Computed values

At the HSE06 level, Mg₂MnN₂ in Ibam shows a calculated bandgap of 1.56 eV.

According to r²SCAN+rVV10, Cr2ZrTe4 in Cm has a calculated bandgap of 0.00 eV.

According to HSE06, Al₂Si₃₄C₃₅O in Amm2 has a calculated bandgap of 2.06 eV.

According to HSE06, Zn6ScTi2O4N5 in Cmc21 has a calculated bandgap of 3.47 eV.

According to HSE06, NaGdGe28Te6Se24 in Pm has a calculated bandgap of 1.13 eV.

According to DD-RSH-CAM with spin-orbit coupling, LiSrAs in P6₃/mmc has a calculated bandgap of 1.93 eV.

At the r2SCAN level, Ni2FeSb in P4/nmm shows a calculated bandgap of 0.00 eV.

At the HSE06 level, alphaII-VO(PO₄) shows a calculated bandgap of 3.65 eV.

At the HSE06 level, Li2SiSe3 in Cmc21 shows a calculated bandgap of 3.28 eV.

According to HSE06, La3AlS6 in Cmc21 has a calculated bandgap of 3.10 eV.

According to r2SCAN, IrPdSi in F4̄3m has a calculated bandgap of 0.00 eV.

According to r2SCAN, Ni₁₀Cu₂Zn₄N₃ in I4/mmm has a calculated bandgap of 0.00 eV.